Formula  Case  Method  Remark  0 K thermochemical limit for the reaction [eV]
electron-induced gas-phase heterolysis of NiPr to CH3CHN⁺ and CH3⁻ with rearrangement of the cation  parent molecule: isopropylnitrene  B2GP-PLYP-D3(BJ)//ωB97X-D3(BJ)  not checked against measurements  7.23
reaction SiClBr2(g) + e⁻ → SiBr2⁺(g) + Cl(g) + 2e⁻  -  CCSD(T)//ωB97X-D3(BJ)  not checked against measurements  12.06
the gas-phase ion-pair formation e⁻ + WBr → W⁺ + Br⁻ + e⁻  -  r²SCAN-D4//ωB97X-D3(BJ)  not checked against measurements; includes a large, rough spin-orbit shift  8.23
electron-impact cracking of WOCl4(AsH3) gas to WOCl4⁺ + AsH3 + 2e⁻  -  ωB97M-V//ωB97X-D3(BJ)  not checked against measurements  10.71
reaction (CF3)2CHOH(g) + e⁻ → CF3CH(O)CF3(g) + H⁻(g)  parent molecule: hexafluoroisopropanol  B2GP-PLYP-D3(BJ)//ωB97X-D3(BJ)  not checked against measurements  4.09
dissociative (e,2e) ionization of gas-phase Ti(NH2)2 to NH2⁺ and neutral Ti(NH2)  -  B2GP-PLYP-D3(BJ)//ωB97X-D3(BJ)  not checked against measurements  15.15
the gas-phase dissociative ionization e⁻ + Si(NMe2)(OMe) → Si(NMe2) + OCH3⁺ (rearranged) + 2 e⁻  -  r²SCAN-D4//ωB97X-D3(BJ)  not checked against measurements  11.74
gas-phase dissociative electron attachment e⁻ + ZnMe(GeH3) → ZnMe⁻ + GeH3  -  CCSD(T)//ωB97X-D3(BJ)  not checked against measurements  2.12
the gas-phase dissociative ionization e⁻ + Y(NH2)2 → Y(NH2)⁺ + NH2 + 2 e⁻  -  PBE0-D3(BJ)//ωB97X-D3(BJ)  not checked against measurements  9.64
the gas-phase dissociative ionization e⁻ + RuOBr3 → RuBr3 + O⁺ + 2 e⁻  -  CCSD(T)//ωB97X-D3(BJ)  not checked against measurements; some of this molecule's thresholds have a large triples correction  17.85
the gas-phase dissociative ionization e⁻ + C6F12O → CF3CFC(O)CF2CF3 + CF3⁺ + 2 e⁻  parent molecule: perfluoro(2-methyl-3-pentanone)  r²SCAN-D4//ωB97X-D3(BJ)  -  12.10
the gas-phase dissociative electron attachment e⁻ + RhMe(CO)3 → Rh(CO)3⁻ + CH3  -  ωB97M-V//ωB97X-D3(BJ)  not checked against measurements  0.26
reaction GaCl2(OCH2CF3)(g) + e⁻ → GaCl2⁻(g) + OCH2CF3(g)  -  PBE0-D3(BJ)//ωB97X-D3(BJ)  not checked against measurements  0.57
gas-phase dissociative ionization e⁻ + YCl2(NEtMe) → YCl(NEtMe) + Cl⁺ + 2 e⁻  -  PBE0-D3(BJ)//ωB97X-D3(BJ)  not checked against measurements  18.27
reaction InH(OH2)(g) + e⁻ → In(OH2)(g) + H⁻(g)  -  r²SCAN-D4//ωB97X-D3(BJ)  not checked against measurements  1.89
gas-phase dissociative electron attachment e⁻ + GaMe(OH2) → Ga(OH2) + CH3⁻  -  B2GP-PLYP-D3(BJ)//ωB97X-D3(BJ)  not checked against measurements  2.69
reaction CrO2Cl2(g) + e⁻ → CrOCl2(g) + O⁻(g)  -  B2GP-PLYP-D3(BJ)//ωB97X-D3(BJ)  not checked against measurements; the double hybrid and the other functionals disagree; spin-contaminated  4.60
the gas-phase dissociative ionization e⁻ + SnCl3(OH) → SnCl3⁺ + OH + 2 e⁻  -  B2GP-PLYP-D3(BJ)//ωB97X-D3(BJ)  not checked against measurements  12.25
electron-impact cracking of SnH3(CF3) gas to SnH3⁺ + CF3 + 2e⁻  -  PBE0-D3(BJ)//ωB97X-D3(BJ)  not checked against measurements  10.32
gas-phase dissociative electron attachment e⁻ + SnCl(NMe2) → Sn(NMe2)⁻ + Cl  -  PBE0-D3(BJ)//ωB97X-D3(BJ)  not checked against measurements  3.40
gas-phase ion-pair formation e⁻ + SiH(vinyl) → SiH⁺ + C2H3⁻ + e⁻  -  B2GP-PLYP-D3(BJ)//ωB97X-D3(BJ)  not checked against measurements  10.86
reaction GeCl2I2(g) + e⁻ → GeCl2I(g) + I⁻(g)  -  CCSD(T)//ωB97X-D3(BJ)  not checked against measurements  -0.51
gas-phase dissociative electron attachment e⁻ + HfCl3(NEtMe) → HfCl2(NEtMe)⁻ + Cl  -  ωB97M-V//ωB97X-D3(BJ)  not checked against measurements  4.51
dipolar dissociation (DD) channel e⁻ + GeFCl → F⁻ + [GeCl]⁺ + e⁻ (gas phase)  -  CCSD(T)//ωB97X-D3(BJ)  not checked against measurements  9.48